Calculated properties

We ran HSE06+D3(BJ) on monoclinic LuSbI6 [No. 5] ((001) biaxial strain, ε = +2%) and found that its frequency of the lowest Γ-point optical mode (negative values denote imaginary frequencies) is 35.52 1/cm.
We ran PET-MAD-S 1.6 (machine-learned potential) on tetragonal LiCuAl2Se4 [No. 82] and found that its frequency of the lowest Γ-point optical mode (negative values denote imaginary frequencies) is 68.06 1/cm.
When cubic MgAuCuSn [No. 216] is calculated with BEEF-vdW, the frequency of the lowest Γ-point optical mode (negative values denote imaginary frequencies) is 70.95 1/cm.
When tetragonal Fe2CuAl3 [No. 123] (-0.75% [110] uniaxial strain) is calculated with GGA-PBEsol, the frequency of the lowest Γ-point optical mode (negative values denote imaginary frequencies) is 149.1 1/cm.
When Nb2MoRu [Fm-3m] is calculated with PET-OMAD-S (machine-learned potential), the frequency of the lowest Γ-point optical mode (negative values denote imaginary frequencies) is 177.7 1/cm.
When tetragonal V2MoPd [No. 123] is calculated with PET-MAD-S 1.6 (machine-learned potential), the frequency of the lowest Γ-point optical mode (negative values denote imaginary frequencies) is 131.3 1/cm.
We ran GGA-PBEsol on Sr2Li2CoO2S2 [I4/mmm] and found that its frequency of the lowest Γ-point optical mode (negative values denote imaginary frequencies) is 100.2 1/cm.
We ran GGA-PBEsol on tetragonal MgSc2Sn [No. 123] and found that its frequency of the lowest Γ-point optical mode (negative values denote imaginary frequencies) is 141.8 1/cm, its phonon-limited basal-plane resistivity at 300 K is 23.36 μΩ·cm, its 300 K lattice-scattering resistivity along c is 33.75 μΩ·cm, its EPC constant λ is 0.213 and its electronic MFP λe (T = 300 K) is 5.904 nm.
When V8Pd [I4/mmm] (at 4.5 GPa) is calculated with MEAM (force field), the frequency of the lowest Γ-point optical mode (negative values denote imaginary frequencies) is 134.2 1/cm.
When orthorhombic B4AlSb3As2 [No. 44] (+2.25% strain along the [001] axis, no transverse cell relaxation) is calculated with r²SCAN, the frequency of the lowest Γ-point optical mode (negative values denote imaginary frequencies) is 62.53 1/cm.
We ran HSE on tetragonal SnHg2ZnS4 [No. 121] and found that its frequency of the lowest Γ-point optical mode (negative values denote imaginary frequencies) is 26.20 1/cm.
We ran r²SCAN on trigonal Ga2Al2AsSb3 [No. 156] ((11-20) biaxial strain, ε = +2%) and found that its frequency of the lowest Γ-point optical mode (negative values denote imaginary frequencies) is 42.31 1/cm.